Ti self-diffusion along the (11-21)[1-100] symmetric tilt grain boundary in hcp Ti
functional: DFT-PBEsol
remark: the same calculation in r2SCAN missed its lab check
energy of formation of a Ti vacancy: 1.59 eV

Nb-for-Zr substitution in a freestanding 1T-phase ZrS₂ monolayer
functional: dielectric-dependent range-separated hybrid r2SCAN
remark: such values missed their lab check
trap level E_t − E_v (+/0): 1.58 eV
donor ionization energy (+/0): 1.28 eV
ε(+1/0) − E_vac: -5.93 eV
acceptor ionization energy (0/-): 2.13 eV
trap depth E_c − E_t (0/-): 0.73 eV
ε(0/-1) − E_vac: -5.38 eV

amorphous Ga₂O₃ (a-Ga₂O₃), O atom (bonded to 4 Ga; 2.87 Å from the defect) at an O vacancy holding one H (charge +1; as H on metal; the missing O was bonded to 3 Ga; nearest metals Ga at 1.7 Å, Ga at 1.9 Å, Ga at 2.5 Å, Ga at 3.1 Å and Ga at 3.5 Å)
functional: DFT-r2SCAN
remark: such values missed their lab check; a learned potential made the glass
NQCC C_Q for ¹⁷O: -1.85 MHz
η (EFG): 0.31

capacitor at V = 0 (film: wurtzite Al₀.₆₇Sc₀.₃₃N (0001), both electrodes: TiN (111) with Ti termination), 8 cation planes thick, ordered alloy with zigzag chains of the rarer cation, rock-salt TiN strained to fit the film, abrupt single-domain model, with 1 N added for each outermost cation at its top interface
functional: PBEsol on r2SCAN+rVV10 geometries
remark: not checked against measurements; the electrode is strained by up to 5.6%; an electrode reconstructed; such voltages were far off in lab checks, mostly with the wrong sign
built-in voltage V_bi (top minus bottom electron barrier, D = 0): 0.83 V

amorphous SiO₂ with 4.1 OH/nm², reaction O-[C5H13O2Si]* + Ru(EtCp)(dmpd) → O-Ru(EtCp)* + [C5H13O2Si]dmpd (Ru(EtCp)(dmpd) = (2,4-dimethylpentadienyl)(ethylcyclopentadienyl)ruthenium) at a full inhibitor layer of trimethoxy(propyl)silane (bound by Si(nPr)(OMe)3 + H* → SiC5H13O2* + CH4O; 2.8 per nm²), less one molecule per cell,, 1.45 nm² slab cell, gas phase at 10 Pa
functional: transition-state theory on r2SCAN+rVV10
remark: not checked against measurements; a higher saddle may lie on the way; from a constrained structure, not a true saddle; one patch of a glass that a learned potential made; the separated products may be too high; the slab has a lower form; with estimated vibrations
common logarithm of the net per-site reaction rate in s⁻¹ at 150 °C, competition from other reactions ignored: -29.6
common logarithm of the net per-site reaction rate in s⁻¹ at 250 °C, competition from other reactions ignored: -23.3
common logarithm of the net per-site reaction rate in s⁻¹ at 350 °C, competition from other reactions ignored: -19.5

4H-SiC, O–H defect pair (Oᵢ–Hᵢ), 4H polytype, charge +1, Cs symmetry, local vibrational mode: the 2nd highest of 7, a bend or wag of H across its bond to C
functional: DFT-r2SCAN
change in harmonic vibrational frequency upon ¹⁸O labeling of the ¹⁶O atom of the defect: -3.9 cm⁻¹
¹²C→¹³C isotope shift of the harmonic frequency for one C atom 1.09 Å from the defect's H: -1.8 cm⁻¹

Pb(C₂H₇NO)(H₂O)₄²⁺ (aq), distorted pentagonal pyramidal, singlet, ligand bound by 1 alcohol OH and 1 amine N, protonated at coordinated alcohol O; ligand, in any protonation state: ethanolamine
functional: B3LYP-D4/C-PCM with no outer waters
maximum harmonic vibrational wavenumber: 3839 cm⁻¹

gas-phase dissociation Zr(MeCp)Me(OMe)⁺ → Zr(MeCp)(OMe)⁺ + CH3
functional: ωB97M-V//ωB97X-D3(BJ)
remark: not checked against measurements
dissociation energy D_0: 2.81 eV

HfO₂ in the tetragonal P42/nmc structure with Ca replacing 9.38% of the cations, charge-balanced by vacancies on 4.69% of the O sites, cell and ions relaxed to zero stress, single Hf₂₉Ca₃O₆₁ SQS cell
functional: r2SCAN+rVV10
remark: the tetragonal cell is distorted, and is tetragonal only on average; the cell is held, and may deform if free; nearer to cubic than to tetragonal
average Z*_Born(Ca): 2.53 e
average Z*_Born(Hf): 5.16 e
average Z*_Born(O): -2.58 e

CO on the mixed aluminum/cobalt-terminated CoAl (110) surface
functional: optB88-vdW//rev-vdW-DF2
remark: the same calculation in rev-vdW-DF2 missed its lab check
surface binding energy of the adsorbate, E_b (negative if bound): -2.23 eV
formation energy w.r.t. CH₄(g) + H₂O(g) + H₂(g): 0.40 eV

amorphous Ta₂O₅ with 4.7 OH/nm², reaction C4H12NSi* + H2O → C4H13NOSi + H* at a full inhibitor layer of bis(dimethylamino)dimethylsilane (bound by SiMe2(NMe2)2 + H* → SiC4H12N* + C2H7N; 3.1 per nm²), 1.27 nm² surface unit cell
functional: HSE06-D3(BJ)//r2SCAN+rVV10
remark: r2SCAN+rVV10 missed its lab check on layers' densities and losses; a higher saddle may lie on the way; one patch of a glass that a learned potential made; the slab has a lower form
activation barrier from the adsorbed state: 1.68 eV
E_TS relative to the separated reactants: 1.03 eV

alpha-Al2O3 [R-3c], N on O's site, in its lowest form at each charge
functional: DD-r2SCAN
remark: the spin is unsure; not checked against measurements
trap level E_t − E_v (+/0): 1.99 eV
pressure coefficient of ε(+1/0) − E_V: -7 meV/GPa
rate of change with pressure of E_C − E_T for the (+1/0) level: 58 meV/GPa

InGaZnO₄ in a low-density amorphous state at 5.24 g/cm³, In atom (neighbours O at 2.11, 2.15, 2.33 and 2.34 Å; nearest metal Ga at 2.95 Å; 1.94 Å from the defect) with the most spin in its sphere at an O vacancy (charge +1; the missing O was bonded to 1 In, 1 Ga and 2 Zn; nearest metals In at 1.9 Å, Zn at 2.3 Å, Zn at 2.4 Å, Ga at 2.7 Å and Zn at 3.6 Å)
functional: HSE06 on r2SCAN geometries
remark: a learned potential made the glass; this form is never the stable one in HSE06
local s spin magnetization inside the PAW sphere: 0.207 electrons
p-projected spin density integrated over the atomic PAW sphere: 0.079 electrons
d contribution to the atomic spin moment inside the PAW sphere: 0.001 electrons

O vacancy near the interface, SiO₂ on Si₃N₄, a-Si₃N₄ side, 0.2 Å from interface 1, site with 2 Si nearest neighbors
functional: TASK
remark: one site in one model; the carrier is trapped on other atoms nearby; the same calculation in HSE06 missed its lab check
0/-1 CTL referenced to the VBM of amorphous Si₃N₄: 3.08 eV

neutral Al atom interacting with a neutral As atom in vacuum, positive sign corresponds to δ+ on As, lowest electronic state obtained
functional: scalar-relativistic r2SCAN
μ(R = 0.5 Å): 2.18 D
μ(R = 0.6 Å): 1.39 D
μ(R = 0.7 Å): 0.55 D
μ(R = 0.8 Å): 0.04 D
μ(R = 0.9 Å): -0.31 D
μ(R = 1 Å): -0.57 D

Al₀.₇₅Sc₀.₂₅N (wurtzite), Ga content 8.33% of cation sites, (0001) thin film under +3% biaxial strain, one quasirandom Al₃₂Sc₁₂Ga₄N₄₈ supercell
functional: r2SCAN+rVV10
mean Born effective charge of Al, ⊥ c: 2.63 e
average Born effective charge of Al along the c axis: 2.80 e
mean Born effective charge of Ga, ⊥ c: 2.69 e
average Born effective charge of Ga along the c axis: 2.85 e
mean Born effective charge of Sc, ⊥ c: 2.96 e
average Born effective charge of Sc along the c axis: 3.38 e

the aqueous oxidation of the In-Sb bond of InCl2(H2O)-SbH2 (a cluster model of InSb) by H2O2, 3 further explicit waters, etchant at 1 mol/L, multistep oxidation
functional: r2SCAN-D4/SMD//B3LYP-D4
remark: this method missed its lab check; the change with temperature is unreliable; B3LYP-D4 and ωB97M-V disagree, so the saddle may be misplaced; the metal has fewer neighbors than in many solids, so may react far more easily than its film; the metal may hold too few waters; ωB97M-V's barriers on metals are below measured ones
base-10 logarithm of the per-bond Eyring rate in s⁻¹ at 80 °C and an etchant concentration of 1 mol L⁻¹: 2.6

unmodified cobalt (0001), ordered monolayer of the carboxylic acid C12H24O2 (R-COOH → RCOO* + ½ H2, R = undecyl), Γ = 5.44 molecules nm⁻², 2/cell
functional: rev-vdW-DF2
remark: this kind of calculation missed its lab check
ML thickness (top atom of uncoated substrate to top atom of film, leaving out H): 15.8 Å

CsCl-structured RuAl(110) on both sides of 7.9 S atoms per square nanometre, written bottom/top, parallel close-packed rows
functional: DFT-PBEsol
remark: the same calculation in r2SCAN missed its lab check; an idealized interface; the parted faces rebuild
minimum work of separation: 1.94 J m⁻²

B at the (10-12)[1-210] symmetric tilt grain boundary in hcp Ru, 1.46 solute atoms per nm²
functional: DFT-r2SCAN
remark: this method missed its lab check
segregation energy at the most stable site, relative to the most stable site in bulk Ru (negative = bound): -0.96 eV

a free-standing (100) film of 8 cation layers cut from rock salt (Fm-3m) MgO, 2×2 cell, with 1 H2O taken up on each face per 35 Å² cell
functional: r2SCAN+rVV10
remark: not checked against measurements; sensitive to the arrangement of H; the k-mesh can miss a band edge
E_vac − E_VBM averaged over both surfaces: 5.56 eV
E_ea averaged over the two sides: 1.43 eV
theoretical E_g (counting any surface states): 4.1 eV

tetragonal (P42/nmc) HfO2 with Mn on 3.12% of the cation sites and compensating vacancies on 1.56% of the O sites, stress-free, one quasi-random Hf31MnO63 cell
functional: DFT-r2SCAN
remark: the same calculation in r2SCAN+rVV10 missed its lab check; the tetragonal cell is distorted, and is tetragonal only on average; the cell is held, and may deform if free; linear only in small fields; functionals disagree widely
mean static dielectric constant at fixed strain: 31.1
ε_min^S (static, smallest principal value): 19.7
intermediate principal component of the static permittivity tensor (clamped): 34.6
greatest principal value of the static relative permittivity tensor at zero strain change: 39.0

the gas-phase reaction CoCl2(thf) → CoCl2 + THF, thf: tetrahydrofuran
functional: ωB97M(2)//PBE0-D3(BJ)
remark: this method missed its lab check
bond dissociation enthalpy, ΔH_298: 91.5 kJ/mol

m-ZrO₂, Sn at the Zr position (Sn_Zr), charge +1, spin 1/2, about C1 symmetry, nucleus: O with 1 Sn at 2.17 Å and 2 Zr at 2.22 to 2.27 Å, with the most spin
functional: DFT-HSE06
¹⁷O A_iso: -47.1 MHz
anisotropic part b of the ¹⁷O hyperfine interaction (A∥ = a_iso + 2b): -121 MHz
quadrupolar coupling constant χ of oxygen-17: -13.4 MHz
quadrupole asymmetry parameter: 0.36
N↑ − N↓ in the atom's Voronoi cell: 0.820 electrons
integrated s spin density inside the atomic PAW sphere: 0.012 electrons

clean TiN(100), reaction MoO2Cl2 → MoO2Cl* + Cl* at a full inhibitor layer of ethanethiol (bound by EtSH → C2H5S* + ½ H2; 5.0 per nm²), 1.78 nm² surface unit cell
functional: r2SCAN+rVV10
remark: not checked against measurements; from a constrained structure, not a true saddle
E_TS relative to the separated reactants: -1.96 eV
ΔE‡ shift of the TS level by the inhibitor (inhibited − uninhibited, best site on each): 1.99 eV

monoclinic HfO₂, C at the O position (C_O), at the O site with 4 Hf neighbors (average distance 2.20 Å), spin moment 0 μB in the 0 charge state and 1 μB in the -1 charge state
functional: DFT-r2SCAN
remark: one charge is never the lowest (negative U); the spin is unsure; a lower electronic state was found; the carrier changes its orbital on the way; one vibration describes it poorly; from an extrapolated curve; such barriers missed their lab check, and real ones can be far lower
electron capture barrier E_b (classical, CCD, initial charge state q = 0): 0.05 eV

a regular Si-O bond near the interface of amorphous HfO2 on amorphous SiO2, 1.3 Å into the amorphous SiO2 from interface 1, total charge 0, reaction: Si-O + H2O → Si-OH + H-O
functional: RPBE
remark: one path at one site in one model; not checked against measurements
forward activation energy: 3.64 eV
barrier height for the reverse reaction: 1.15 eV
reaction energy: 2.49 eV

dissociative electron capture by gaseous InHBr₂ to give InBr₂⁻ and atomic hydrogen
functional: PBE0-D3(BJ)//ωB97X-D3(BJ)
remark: not checked against measurements
0 K thermochemical limit for the reaction: -0.57 eV

Al₂O₃ on SiO₂/Si(001), O atom (bonded to 2 Si at 1.62 to 1.64 Å with an angle of 117°; 2.5 Å into the amorphous SiO2 from the Si/SiO2 interface at the channel's lower face) in a stack
functional: r2SCAN ΔSCF on HSE06 geometries
remark: atoms' shifts narrowly missed their lab check; one small model of the interface
O 1s core-level shift relative to the mean binding energy inside the amorphous SiO₂ on the channel's top face: 0.10 eV

O_i defect in amorphous In-Ga-Zn oxide, cation ratio In:Ga:Zn = 4:1:1, site geometry at q = 0: peroxide, O(1)–In 2.10, 2.37 Å, O(2)–In 2.23, 2.28 Å, E_F = E_C, ½O₂ reference
functional: DD-PBE0
remark: a learned potential made the glass; not checked against measurements, and a related check on crystals missed; a single hole may be bound too weakly; one site in one model; a lower form of another sort isn't counted
E_f (q = -1): -0.13 eV

the aqueous cleavage of the Si-O bond of Si(OH)F2-OSi(OH)3 (a cluster model of SiO2) by HF2⁻, 3 further explicit waters, etchant at 1 mol/L, associative path
functional: LC-ωPBE-D3(BJ)/SMD//B3LYP-D4
remark: this method missed its lab check; in ωB97M-V/SMD it lies below a neighboring minimum, so is no barrier from that side
Gibbs free energy of TS3 (H transfer) relative to the separated reactants at 25 °C: 1.4 kJ/mol
G(TS4) − G(separated reactants) for Si-O cleavage at 25 °C: 2.7 kJ/mol

gas-phase reaction Cu(hfac)2 → Cu(CF3C(O)CHCO)(hfac) + CF3, hfac: hexafluoroacetylacetonate
functional: RPBE//PBE0-D3(BJ)
remark: not checked against measurements
enthalpy change for the reaction at 298 K: 223.4 kJ/mol